Calculations on Co₃NiCu₂(112̄0) surface (#187) (7.4 Å film) with DFT-r2SCAN yield a magnetic moment per atom of 1.02 μB/atom.

Calculations on Zr2ZnSi (Amm2) with DFT (LDA) yield an electronic DOS in a window of about ±0.2 eV centered on the Fermi energy of 0.635 states/eV per atom and an average electron speed at the Fermi level of 3.667 10⁵ m/s.

With vdW-DF-C09, we obtain for a thin film exposing the (101̄0) face of CaMgAu₂ (about 9 Å thick (on the ordered crystal's own axes), with Pd for the outermost Au) (remark: doubtful) an electronic DOS in a window of about ±0.2 eV centered on the Fermi energy of 0.363 states/eV per atom.

Calculations on Cr at the vanadium position (Cr_V) in Cs₂VF₆ (#225) (1 in 4) with r2SCAN+rVV10 yield a total spin moment per cell of 5 μ_B.

With PBE0-1/3, we obtain for CaIn₂O₄ (#63) a calculated band gap E_g of 4.76 eV. As measured, CaIn2O4 (Pnma) has a band gap of 3.2 eV (powder, approximate, RuO2-loaded photocatalyst).

With DFT-PBEsol, we obtain for Li₃AcBi₂ (#164) (remark: doubtful: the gap is so narrow that the bands may be crossed or inverted) a calculated direct band gap of 0.615 eV.

With BEEF-vdW, we obtain for CdHg₃Se₂Te₂(112̄0) surface (#160) (6.7 Å film) an electron affinity (EA) of 4.54 eV.

With optB86b-vdW, we obtain for a 2D sheet of In₂Sb₄Se₄Te₅ (#8) (2 layers) an ionization potential of 5.23 eV.

With DFT-HSE06, we obtain for the neutral Pd vacancy (VPd) (next to 4 Mg, 6 Pd and 4 Sc) in Mg₂ScPd₃ (#123) (24-atom cell, from the pure elements) (remark: doubtful: it includes the strain energy of another functional's geometry) a formation energy E_f of 2.29 eV.

With DFT-HSE06, we obtain for WIr₂Co (#40) (remark: doubtful) a volume per atom of 13.7 Å3/atom.

With DFT-r2SCAN, we obtain for Sc₂FeRuCo₄C₂ (#139) a D_calc of 7.252 g/cc, an average nearest-neighbor distance ⟨d_NN⟩ of 2.087 Å, a unit cell dimension a of 5.427 Å, a c-axis lattice parameter of 7.877 Å, an average distance from Ru to its 2 nearest neighbors of 2.024 Å and an average distance from Fe to its 2 nearest neighbors of 1.914 Å.

With DFT-PBEsol, we obtain for Lu at the Ti position (LuTi) in TiO₂-II (#60) (1 in 16) (remark: doubtful) a substitution energy E_sub of 1.67 eV.

Calculations on a 2D sheet of HfTaSe (#129) (2 layers) with rVV10 yield an electronic DOS in a window of about ±0.2 eV centered on the Fermi energy of 0.658 states/eV per atom.

With PET-OMat-S (machine-learned potential), we obtain for the neutral Ca vacancy (VCa) (next to 3 Ca, 1 La and 12 Ni) in Ca₃LaNi₈ (#160) (36-atom cell, from the pure elements) a formation energy E_f of 0.83 eV.

Calculations on YCuS₂(100) surface (#62) (13.3 Å film) with SOGGA (remark: doubtful: it includes the strain energy of another functional's geometry) yield a surface energy of 0.56 J/m².

Calculations on KVCl₆(110) surface (#216) (13.6 Å film) with DFT-HSE06 yield a calculated band gap E_g of 2.00 eV.

Calculations on La₄Si₃ (#220) with DFT-HSE06 yield a bulk modulus B of 53 GPa.

Calculations on the neutral Bi vacancy (VBi) (site 1 of 2) in CsRbCa₂Bi₂ (#99) (24-atom cell) with DFT (LDA) yield a total spin moment per cell of 0.955 μ_B and a max. atomic spin moment m_s of 0.104 μ_B.

Calculations on Ba₈Sr₂Ca (#2) with DFT-HSE06 yield an electronic DOS in a window of about ±0.4 eV centered on the Fermi energy of 1.254 states/eV per atom.

Calculations on Ag₂Sn(100) surface (#139) (3.6 Å film) with DFT-r2SCAN yield a surface energy of 0.69 J/m².

With DFT-PBEsol, we obtain for IrPt₄Ni₅ (#123) a wavenumber of the lowest-lying optical phonon at the Brillouin zone centre (negative if imaginary) of 49.21 cm-1.

Calculations on K₂PbSnAs₂ (#156) with DFT-HSE06 yield a unit cell dimension a of 4.199 Å, a c-axis lattice parameter of 12.84 Å, a D_calc of 4.694 g/cc, an average nearest-neighbor distance ⟨d_NN⟩ of 2.943 Å and a minimum distance between any two atoms of 2.749 Å.

With DFT-r2SCAN, we obtain for a neutral H interstitial in Pb8S5Se3 (P-1) (32-atom cell) a calculated largest E_g near the Fermi energy of 0.501 eV and a calculated ε(lowest unoccupied) − ε(highest occupied) of 0.000 eV.

With DFT-HSE06, we obtain for Ba₂SnO₄ (#40) a D_calc of 5.580 g/cc, an average nearest-neighbor distance ⟨d_NN⟩ of 2.127 Å, a unit cell dimension a of 8.370 Å, a unit-cell edge length b of 10.26 Å, a c-axis lattice parameter of 6.338 Å and an average distance from Sn to its 4 nearest neighbors of 1.960 Å. Experimentally, Ba2SnO4 (I4/mmm) has a density of 6.4 g/cm³ (nanostructure, experimental, nanocrystalline powder, hydrostatic in toluene).